DFT-r2SCAN predicts that an O atom (bonded to 2 In and 1 Ga at 1.87 to 2.15 Å) in amorphous InGaZnO4 of low density (5.24 g/cm³) (defect-free, quenched sample 6) (remark: such values missed their lab check; a learned potential made the glass) has a ¹⁷O NMR quadrupolar coupling parameter C_Q of 4.22 MHz and a quadrupolar asymmetry of 0.87.